Simulation summary

Al2Ge3O9 [P2/m] was studied in HSE06, where its calculated energy gap equals 3.50 eV.
rhombohedral ordered Ba0.5Sr0.5O [R-3m] was studied in HSE06, where its calculated energy gap equals 4.01 eV.
Li5MgN4 [P4/m] was studied in r²SCAN, where its calculated energy gap equals 0.00 eV.
Within HSE06, tetragonal Be2GeO4 [I-42d] is found to have a calculated energy gap of 5.90 eV.